Simulation summary

HSE06+D3 predicts that Ga4GeSb2Te (space group I-4, No. 82) has a magnetization M of 0.00 μ_B/atom.
r2SCAN+rVV10 predicts that Sr3SbP (space group P2_1/c, No. 14) has a magnetization M of 0.00 μ_B/atom.
PBEsol gives Ti4VGe3 (space group P-31m, No. 162) a magnetization M of 0.00 μ_B/atom.
r²SCAN predicts that V2Sb (space group I4/mmm, No. 139) has a magnetization M of 0.00 μ_B/atom.